Relaxed structures from a DFT study of the reaction SiH3N(CH3)2* → SiH2N(CH3)2* + H* on Si-terminated C54-TiSi2(111) precovered with 8.8 CH3 per nm²

They can include metastable forms and reference structures, such as a clean host or a free molecule. Learned potentials proposed many of the starting structures, and made any amorphous part.

A slab (C12H36Si48Ti24), relaxed in rev-vdW-DF2 with the first 30 atoms held:
120
Lattice="11.8869 0 0 -3.2621 11.4608 0 0 0 25" pbc="T T F"
Si 0.07 2.651 6
Si 6.014 2.651 6
Si 2.945 6.471 6
Si 8.889 6.471 6
Si -0.123 10.292 6
Si 5.82 10.292 6
Si 3.042 1.896 6.934
Si 8.986 1.896 6.934
Si -0.026 5.716 6.934
Si 5.917 5.716 6.934
Si 2.849 9.536 6.934
Si 8.792 9.536 6.934
Ti 5.072 0.384 7.256
Ti 11.016 0.384 7.256
Ti 2.004 4.204 7.256
Ti 7.947 4.204 7.256
Ti -1.065 8.024 7.256
Ti 4.879 8.024 7.256
Ti -0.968 3.448 8.19
Ti 4.975 3.448 8.19
Ti 1.907 7.269 8.19
Ti 7.85 7.269 8.19
Ti -1.162 11.089 8.19
Ti 4.782 11.089 8.19
Si 1.062 1.936 8.512
Si 7.005 1.936 8.512
Si 3.937 5.757 8.512
Si 9.88 5.757 8.512
Si 0.868 9.577 8.512
Si 6.812 9.577 8.512
Si 0.912 5.04 9.44
Si -2.167 8.851 9.45
Si 4.017 1.199 9.479
Si 9.953 1.19 9.495
Si 6.863 5.023 9.459
Si 3.79 8.86 9.475
Si 2.904 3.441 9.698
Si 8.858 3.436 9.697
Si -0.148 7.271 9.681
Si 5.79 7.262 9.716
Si 2.745 11.094 9.77
Si 8.701 11.102 9.787
Si -0.269 10.265 10.425
Si 2.8 6.532 10.534
Si 8.764 6.534 10.52
Si 5.744 10.266 10.532
Si 0.004 2.737 10.685
Si 5.951 2.72 10.707
Ti -1.125 5.039 11.06
Ti 4.82 5.034 11.073
Ti 1.989 1.087 11.183
Ti 7.928 1.052 11.25
Ti 1.839 8.828 11.152
Ti 7.805 8.838 11.181
Ti -1.217 8.064 11.833
Ti 1.857 4.244 11.892
Ti 7.824 4.234 11.894
Ti 4.773 8.03 11.901
Ti 5.062 0.506 11.96
Ti 11.032 0.497 11.98
Si 9.792 2.747 11.999
Si 3.83 2.758 12.006
Si 0.808 6.577 12.137
Si 6.793 6.554 12.326
Si -0.03 10.278 12.675
Si 3.52 10.151 12.852
Si 9.206 6.272 13.013
Si 3.041 6.434 13.05
Si -2.465 10.125 12.959
Si 6.001 10.208 12.982
Si 1.022 1.901 13.62
Si 6.949 1.944 13.642
H 5.662 4.179 13.837
H 4.478 0.645 13.912
H 10.352 0.779 13.858
H -0.138 4.23 13.906
H 7.414 4.581 13.934
H 1.64 4.482 13.979
C 6.646 3.792 14.129
C 6.025 7.015 14.055
H 5.191 7.76 14.057
C 0.816 3.754 14.164
C 5.211 1.383 14.332
C 11.16 1.409 14.318
H 5.628 6.115 14.539
H 4.63 2.284 14.558
H 10.649 2.336 14.601
H 6.799 7.456 14.69
C 3.07 9.951 14.735
H 1.973 9.945 14.829
C 9.438 6.055 14.924
C -2.35 9.815 14.882
C 6.321 9.966 14.886
H 2.663 0.446 14.994
C 3.002 6.259 14.986
H 7.142 9.256 15
C 2.114 1.386 15.107
H 9.133 8.812 15.082
H 3.432 8.975 15.086
H 8.49 0.592 15.208
H 11.398 0.861 15.242
C 8.018 1.572 15.178
H 6.676 3.74 15.231
H 9.638 4.996 15.153
H -1.299 9.805 15.204
H 5.465 0.901 15.288
H 2.835 2.19 15.303
H 8.798 2.341 15.262
H 0.86 3.669 15.263
H 3.339 5.254 15.289
H 1.963 6.392 15.328
H -1.591 6.653 15.269
H 5.441 9.562 15.401
H 3.479 10.719 15.403
H 6.63 10.883 15.396
H 8.547 6.364 15.493
H 3.634 6.995 15.502
H -2.893 10.532 15.51
H 1.471 1.305 15.998
H 7.369 1.668 16.065
